First-principles data

Within DFT (PBE), B6 Be11 Si2 (C222, #21) is found to have a shear modulus of 170 GPa and a Young's modulus of 375 GPa.
Within r2SCAN meta-GGA, beryllium vanadium oxide (BeV2O6) (P4_32_12, #96) is found to have a volume of 15 Å³/atom.
Within HSEsol, Bi1 Br1 Se4 Th3 (Pm, #6) is found to have a volume of 26 Å³/atom.
Within HSE06 hybrid DFT, B2 C1 Na1 O5 (P1, #1) is found to have a calculated least direct gap of 5.54 eV.
potassium nickel telluride (KNi2Te3) (R-3m, #166) was studied in DFT (PBE), where its energy of formation equals -0.4 eV/atom.
LiCu3TiS4 (Fmm2) was studied in r2SCAN+rVV10, where its net moment equals 0.0 μB/atom.
Within HSE06 hybrid DFT, barium cerium fluoride (Ba2CeF8) (I4/mmm, #139) is found to have a calculated band gap of 4.8 eV.
magnesium zirconium bromide (Mg2ZrBr6) (P2_1/m, #11) was studied in r2SCAN+rVV10, where its volume equals 26 Å³/atom.